Q: What does r2SCAN meta-GGA give for a neutral Ga antisite on the Al site in ordered In0.25Ga0.5Al0.25Sb (P1, #1) (relative to the pure elements, supercell of 32 atoms)?
A: The formation enthalpy is 0.06 eV.

Task: estimate the DFT (PBEsol) result for Hf3Zr3SiC2N3(0 1 0) (Cm, #8) (thickness t = 15.0 Å).
Answer: surface formation energy 3.21 J/m^2